Relaxed structures from a DFT study of SiH2N(CH3)2 adsorbed on Mo/Si-terminated tetragonal MoSi2(110)

They can include metastable forms and reference structures, such as a clean host or a free molecule. Learned potentials proposed many of the starting structures, and made any amorphous part.

A slab (C2H8Mo28NSi57), relaxed in rev-vdW-DF2 with the first 42 atoms held:
96
Lattice="12.0174 0 0 -6.0044 10.4182 0 0 0 25" pbc="T T F"
Si 10.746 0.245 6
Mo 8.155 0.744 6
Si 5.564 1.243 6
Si 3.021 1.733 6
Mo 0.43 2.232 6
Si 9.857 2.732 6
Si 7.314 3.222 6
Mo 4.723 3.721 6
Si 2.132 4.22 6
Si -0.411 4.71 6
Mo -3.002 5.209 6
Si 6.424 5.708 6
Si 3.881 6.198 6
Mo 1.29 6.697 6
Si -1.301 7.197 6
Si -3.844 7.686 6
Mo 5.583 8.186 6
Si 2.992 8.685 6
Si 0.449 9.175 6
Mo -2.142 9.674 6
Si -4.733 10.173 6
Mo 0 0 8.274
Si 9.426 0.499 8.274
Si 6.884 0.989 8.274
Mo 4.293 1.488 8.274
Si 1.702 1.988 8.274
Si -0.841 2.477 8.274
Mo 8.585 2.977 8.274
Si 5.994 3.476 8.274
Si 3.451 3.966 8.274
Mo 0.86 4.465 8.274
Si -1.731 4.964 8.274
Si 7.744 5.454 8.274
Mo 5.153 5.953 8.274
Si 2.562 6.452 8.274
Si 0.019 6.942 8.274
Mo -2.572 7.441 8.274
Si 6.854 7.941 8.274
Si 4.312 8.431 8.274
Mo 1.721 8.93 8.274
Si -0.871 9.429 8.274
Si -3.413 9.919 8.274
Mo 8.157 0.741 10.512
Mo 0.429 2.229 10.516
Si 7.328 3.217 10.549
Si 2.117 4.221 10.55
Mo 9.013 5.21 10.513
Mo 1.289 6.7 10.509
Mo 5.584 8.187 10.508
Mo -2.138 9.692 10.534
Si 10.744 0.24 10.567
Si 5.567 1.244 10.584
Si 3.017 1.734 10.592
Si 9.864 2.73 10.565
Mo 4.716 3.7 10.563
Si -0.419 4.714 10.562
Si 6.43 5.713 10.573
Si 3.877 6.205 10.57
Si -1.303 7.198 10.566
Si -3.843 7.686 10.567
Si 2.994 8.681 10.565
Si 0.451 9.174 10.566
Si -4.736 10.171 10.566
Mo 8.604 2.972 12.708
Mo 0.841 4.473 12.705
Mo 5.15 5.954 12.714
Mo -2.57 7.455 12.72
Mo 1.722 8.925 12.717
Mo 6.007 10.404 12.717
Si 9.41 0.498 12.823
Si 6.947 0.979 12.813
Mo 4.304 1.507 12.841
Si 1.636 2 12.833
Si -0.819 2.471 12.835
Si 6.062 3.516 12.78
Si 3.413 4.039 12.794
Si -1.759 4.968 12.825
Si 2.518 6.465 12.841
Si 0.035 6.938 12.817
Si 6.821 7.94 12.823
Si 4.334 8.415 12.817
Si -0.887 9.414 12.818
Si -3.401 9.896 12.814
Si 7.789 5.459 12.855
Si 4.532 3.151 14.883
N 4.307 1.371 15.203
H 6.393 1.029 15.455
H 2.203 1.552 15.472
H 5.806 3.513 15.595
H 3.398 3.801 15.636
H -0.645 10.012 15.689
H -3.149 10.326 15.706
C 5.432 0.681 15.858
C 3.053 0.981 15.871
H 5.417 0.874 16.946
H 3.123 1.166 16.958

A slab (C2H8Mo28NSi57), relaxed in rev-vdW-DF2 with the first 42 atoms held:
96
Lattice="12.0174 0 0 -6.0044 10.4182 0 0 0 25" pbc="T T F"
Si 10.746 0.245 6
Mo 8.155 0.744 6
Si 5.564 1.243 6
Si 3.021 1.733 6
Mo 0.43 2.232 6
Si 9.857 2.732 6
Si 7.314 3.222 6
Mo 4.723 3.721 6
Si 2.132 4.22 6
Si -0.411 4.71 6
Mo -3.002 5.209 6
Si 6.424 5.708 6
Si 3.881 6.198 6
Mo 1.29 6.697 6
Si -1.301 7.197 6
Si -3.844 7.686 6
Mo 5.583 8.186 6
Si 2.992 8.685 6
Si 0.449 9.175 6
Mo -2.142 9.674 6
Si -4.733 10.173 6
Mo 0 0 8.274
Si 9.426 0.499 8.274
Si 6.884 0.989 8.274
Mo 4.293 1.488 8.274
Si 1.702 1.988 8.274
Si -0.841 2.477 8.274
Mo 8.585 2.977 8.274
Si 5.994 3.476 8.274
Si 3.451 3.966 8.274
Mo 0.86 4.465 8.274
Si -1.731 4.964 8.274
Si 7.744 5.454 8.274
Mo 5.153 5.953 8.274
Si 2.562 6.452 8.274
Si 0.019 6.942 8.274
Mo -2.572 7.441 8.274
Si 6.854 7.941 8.274
Si 4.312 8.431 8.274
Mo 1.721 8.93 8.274
Si -0.871 9.429 8.274
Si -3.413 9.919 8.274
Mo 8.152 0.741 10.515
Mo 0.43 2.236 10.526
Mo 4.728 3.717 10.513
Mo 9.01 5.211 10.516
Mo 1.281 6.696 10.519
Mo 5.582 8.186 10.522
Mo -2.149 9.677 10.511
Si 10.742 0.244 10.565
Si 5.563 1.242 10.571
Si 3.017 1.737 10.571
Si 9.859 2.732 10.576
Si 7.316 3.22 10.572
Si 2.137 4.231 10.564
Si -0.421 4.712 10.565
Si 6.426 5.707 10.56
Si 3.875 6.198 10.588
Si -1.301 7.198 10.563
Si -3.845 7.688 10.572
Si 2.985 8.671 10.574
Si 0.445 9.176 10.561
Si -4.735 10.174 10.567
Mo 4.29 1.495 12.725
Mo 8.588 2.969 12.727
Mo 5.178 5.945 12.715
Mo -2.565 7.449 12.722
Mo 1.709 8.928 12.718
Mo 6.006 10.415 12.719
Si 9.407 0.5 12.81
Si 6.91 0.989 12.821
Si 1.671 1.982 12.845
Si -0.801 2.483 12.846
Si 5.969 3.471 12.82
Si 3.454 3.992 12.779
Mo 0.865 4.466 12.751
Si -1.75 4.971 12.836
Si 7.78 5.447 12.83
Si 0.063 6.938 12.8
Si 6.839 7.945 12.822
Si 4.319 8.406 12.811
Si -0.898 9.437 12.807
Si -3.392 9.923 12.813
Si 2.589 6.469 13.165
Si 1.044 5.156 15.174
N 2.53 6.364 15.177
H 1.423 8.17 15.326
H 3.874 4.73 15.433
H 4.633 6.359 15.51
H 3.181 8.322 15.689
C 3.74 5.762 15.782
C 2.291 7.681 15.804
H 0.004 6.01 15.857
H 1.495 4.223 16.273
H 3.645 5.746 16.881
H 2.067 7.558 16.877

A slab (C2H8Mo28NSi57), relaxed in rev-vdW-DF2 with the first 42 atoms held:
96
Lattice="12.0174 0 0 -6.0044 10.4182 0 0 0 25" pbc="T T F"
Si 10.746 0.245 6
Mo 8.155 0.744 6
Si 5.564 1.243 6
Si 3.021 1.733 6
Mo 0.43 2.232 6
Si 9.857 2.732 6
Si 7.314 3.222 6
Mo 4.723 3.721 6
Si 2.132 4.22 6
Si -0.411 4.71 6
Mo -3.002 5.209 6
Si 6.424 5.708 6
Si 3.881 6.198 6
Mo 1.29 6.697 6
Si -1.301 7.197 6
Si -3.844 7.686 6
Mo 5.583 8.186 6
Si 2.992 8.685 6
Si 0.449 9.175 6
Mo -2.142 9.674 6
Si -4.733 10.173 6
Mo 0 0 8.274
Si 9.426 0.499 8.274
Si 6.884 0.989 8.274
Mo 4.293 1.488 8.274
Si 1.702 1.988 8.274
Si -0.841 2.477 8.274
Mo 8.585 2.977 8.274
Si 5.994 3.476 8.274
Si 3.451 3.966 8.274
Mo 0.86 4.465 8.274
Si -1.731 4.964 8.274
Si 7.744 5.454 8.274
Mo 5.153 5.953 8.274
Si 2.562 6.452 8.274
Si 0.019 6.942 8.274
Mo -2.572 7.441 8.274
Si 6.854 7.941 8.274
Si 4.312 8.431 8.274
Mo 1.721 8.93 8.274
Si -0.871 9.429 8.274
Si -3.413 9.919 8.274
Mo 8.157 0.748 10.516
Mo 0.429 2.231 10.513
Si 7.331 3.222 10.545
Si 2.117 4.225 10.55
Mo -2.994 5.21 10.507
Mo 1.288 6.699 10.516
Mo 5.579 8.167 10.543
Mo -2.143 9.676 10.508
Si 10.744 0.241 10.572
Si 5.564 1.239 10.571
Si 3.014 1.728 10.577
Si 9.866 2.726 10.565
Mo 4.725 3.737 10.553
Si -0.419 4.712 10.566
Si 6.436 5.71 10.554
Si 3.865 6.203 10.579
Si -1.299 7.203 10.565
Si -3.842 7.694 10.573
Si 2.992 8.686 10.579
Si 0.449 9.176 10.565
Si -4.735 10.174 10.571
Mo 4.294 1.497 12.731
Mo 8.588 2.985 12.722
Mo 0.843 4.466 12.707
Mo -2.565 7.454 12.718
Mo 1.713 8.937 12.724
Mo 6.006 10.408 12.723
Si 9.399 0.501 12.827
Si 6.917 0.967 12.833
Si -0.819 2.476 12.83
Si 6.038 3.417 12.753
Si 3.384 3.916 12.773
Si -1.757 4.975 12.833
Si 7.799 5.482 12.774
Mo 5.167 5.926 12.79
Si 0.031 6.94 12.823
Si -0.894 9.449 12.816
Si -3.383 9.924 12.821
Si 1.642 1.982 12.852
Si 2.499 6.468 12.856
Si 6.829 7.963 12.861
Si 4.334 8.427 12.867
H 5.21 6.074 14.649
Si 4.828 4.425 14.789
H 7.954 3.321 15.061
H 7.657 5.043 15.493
H 3.591 4.366 15.639
C 7.437 4.013 15.803
N 6.023 3.78 15.899
H 6.057 1.651 16.026
C 5.687 2.535 16.584
H 4.597 2.44 16.687
H 7.924 3.821 16.775
H 6.137 2.523 17.591

A slab (C2H8Mo28NSi57), relaxed in rev-vdW-DF2 with the first 42 atoms held:
96
Lattice="12.0174 0 0 -6.0044 10.4182 0 0 0 25" pbc="T T F"
Si 10.746 0.245 6
Mo 8.155 0.744 6
Si 5.564 1.243 6
Si 3.021 1.733 6
Mo 0.43 2.232 6
Si 9.857 2.732 6
Si 7.314 3.222 6
Mo 4.723 3.721 6
Si 2.132 4.22 6
Si -0.411 4.71 6
Mo -3.002 5.209 6
Si 6.424 5.708 6
Si 3.881 6.198 6
Mo 1.29 6.697 6
Si -1.301 7.197 6
Si -3.844 7.686 6
Mo 5.583 8.186 6
Si 2.992 8.685 6
Si 0.449 9.175 6
Mo -2.142 9.674 6
Si -4.733 10.173 6
Mo 0 0 8.274
Si 9.426 0.499 8.274
Si 6.884 0.989 8.274
Mo 4.293 1.488 8.274
Si 1.702 1.988 8.274
Si -0.841 2.477 8.274
Mo 8.585 2.977 8.274
Si 5.994 3.476 8.274
Si 3.451 3.966 8.274
Mo 0.86 4.465 8.274
Si -1.731 4.964 8.274
Si 7.744 5.454 8.274
Mo 5.153 5.953 8.274
Si 2.562 6.452 8.274
Si 0.019 6.942 8.274
Mo -2.572 7.441 8.274
Si 6.854 7.941 8.274
Si 4.312 8.431 8.274
Mo 1.721 8.93 8.274
Si -0.871 9.429 8.274
Si -3.413 9.919 8.274
Mo 8.153 0.747 10.507
Mo 0.432 2.238 10.508
Mo 4.724 3.718 10.521
Mo -2.997 5.206 10.51
Mo 1.286 6.699 10.512
Mo -2.145 9.673 10.506
Si 10.745 0.252 10.569
Si 5.563 1.24 10.557
Si 3.016 1.731 10.559
Si 9.861 2.73 10.567
Si 7.313 3.221 10.568
Si 2.14 4.222 10.573
Si -0.409 4.709 10.563
Si 6.428 5.706 10.566
Si 3.869 6.197 10.578
Si -1.295 7.195 10.557
Si -3.843 7.682 10.568
Mo 5.573 8.173 10.586
Si 2.988 8.679 10.566
Si 0.441 9.179 10.558
Si -4.737 10.17 10.568
Mo 0.016 0.051 12.713
Mo 4.29 1.467 12.708
Mo 8.585 2.981 12.721
Mo 0.861 4.469 12.715
Mo -2.542 7.431 12.701
Mo 1.71 8.943 12.701
Si 9.382 0.548 12.818
Si 6.89 0.986 12.8
Si 1.69 2.019 12.81
Si -0.801 2.486 12.819
Si 5.975 3.44 12.829
Si 3.472 3.924 12.843
Si -1.748 4.962 12.814
Si 7.782 5.451 12.799
Mo 5.16 5.861 12.777
Si 2.521 6.463 12.836
Si 0.044 6.942 12.829
Si -0.883 9.421 12.808
Si -3.386 9.908 12.796
Si 4.253 8.593 12.931
Si 6.954 7.953 13.007
H 5.351 5.717 14.606
Si 4.956 7.368 14.759
N 6.651 8.012 15.102
H 6.045 10.058 15.111
H 7.477 6.093 15.49
H -4.252 9.761 15.567
C -5.282 9.378 15.654
H -3.433 7.466 15.784
C 7.54 7.119 15.874
H 4.209 7.321 16.06
H 6.432 9.389 16.716
H 7.25 7.123 16.939

A slab (C2H8Mo28NSi57), relaxed in rev-vdW-DF2 with the first 42 atoms held:
96
Lattice="12.0174 0 0 -6.0044 10.4182 0 0 0 25" pbc="T T F"
Si 10.746 0.245 6
Mo 8.155 0.744 6
Si 5.564 1.243 6
Si 3.021 1.733 6
Mo 0.43 2.232 6
Si 9.857 2.732 6
Si 7.314 3.222 6
Mo 4.723 3.721 6
Si 2.132 4.22 6
Si -0.411 4.71 6
Mo -3.002 5.209 6
Si 6.424 5.708 6
Si 3.881 6.198 6
Mo 1.29 6.697 6
Si -1.301 7.197 6
Si -3.844 7.686 6
Mo 5.583 8.186 6
Si 2.992 8.685 6
Si 0.449 9.175 6
Mo -2.142 9.674 6
Si -4.733 10.173 6
Mo 0 0 8.274
Si 9.426 0.499 8.274
Si 6.884 0.989 8.274
Mo 4.293 1.488 8.274
Si 1.702 1.988 8.274
Si -0.841 2.477 8.274
Mo 8.585 2.977 8.274
Si 5.994 3.476 8.274
Si 3.451 3.966 8.274
Mo 0.86 4.465 8.274
Si -1.731 4.964 8.274
Si 7.744 5.454 8.274
Mo 5.153 5.953 8.274
Si 2.562 6.452 8.274
Si 0.019 6.942 8.274
Mo -2.572 7.441 8.274
Si 6.854 7.941 8.274
Si 4.312 8.431 8.274
Mo 1.721 8.93 8.274
Si -0.871 9.429 8.274
Si -3.413 9.919 8.274
Mo 8.156 0.745 10.511
Mo 0.434 2.229 10.501
Si 9.867 2.731 10.55
Mo -2.983 5.208 10.496
Si 3.867 6.209 10.547
Mo 1.285 6.699 10.508
Mo 5.578 8.189 10.519
Mo -2.148 9.669 10.5
Si 10.743 0.249 10.562
Si 5.563 1.241 10.573
Si 3.02 1.731 10.567
Si 7.322 3.244 10.584
Mo 4.728 3.735 10.582
Si 2.134 4.221 10.579
Si -0.415 4.708 10.562
Si 6.448 5.704 10.609
Si -1.301 7.197 10.561
Si -3.848 7.67 10.572
Si 2.99 8.687 10.573
Si 0.443 9.174 10.562
Si -4.728 10.172 10.561
Mo 0.002 0.003 12.711
Mo 4.274 1.45 12.722
Mo 8.608 2.969 12.7
Mo 0.847 4.459 12.719
Mo -2.567 7.444 12.715
Mo 1.71 8.935 12.723
Si 9.411 0.504 12.809
Si 6.921 0.952 12.816
Si 1.674 1.987 12.804
Si -0.819 2.473 12.791
Si -1.771 4.982 12.818
Mo 5.117 6.03 12.762
Si 2.516 6.469 12.828
Si 0.044 6.933 12.808
Si 6.842 7.947 12.805
Si 4.326 8.46 12.825
Si -0.911 9.424 12.8
Si -3.402 9.897 12.805
Si 3.432 3.945 12.869
Si 6.044 3.317 12.953
Si 7.801 5.452 13.127
H 5.016 6.211 14.591
Si 5.69 4.662 14.79
N 7.397 5.231 15.215
H 8.198 3.263 15.301
H 6.83 7.253 15.527
C 8.27 4.222 15.845
H 9.318 4.564 15.821
H -3.475 6.879 15.891
C 7.507 6.501 15.957
H 5.02 4.273 16.072
H 7.968 4.046 16.893
H 7.249 6.354 17.02
